NbReO6 (space group I4) by HSE06 hybrid DFT => calculated band gap 2.1 eV